Within rev-vdW-DF2, the step CH₃N(CH)CH₃* → N(CH₃)₂* + CH* on the θ phase of CuAl₂, (101) facet, Al/Cu-terminated is found to have a C–N distance in the transition state, breaking bond of 2.20 Å, a magnitude of the imaginary frequency at the transition state in the rigid-slab approximation of 208 cm^-1, a net Bader charge of the adsorbate at the transition state of -1.65 e and a ZPE correction to the forward barrier of -0.11 eV.